DFT results

| Formula | Case | Method | Remark | ΔE_sub of O relative to the most stable O state there [eV] | Relative energy of interstitial O, referenced to the most stable O state there [eV] |
|---|---|---|---|---|---|
| O diffusion along the Σ13 (510)[001] symmetric tilt grain boundary in bcc W | - | RPBE | the same calculation in r2SCAN missed its lab check | 1.72 | 0.00 |
| O diffusion along the coherent interface of Ir(111) with Ru(0001) | coincidence lattice with 1:1 surface cells, θ = 0°, ε(Ru) = 0.5%, 0.5% | DFT (PBEsol) | the same calculation in r2SCAN missed its lab check; an idealized interface | 0.00 | 0.23 |
| O diffusion along the Σ9 (111)/(-1-15)[1-10] asymmetric tilt grain boundary in fcc Cu | - | DFT (PBEsol) | the same calculation in r2SCAN missed its lab check | 0.34 | 0.00 |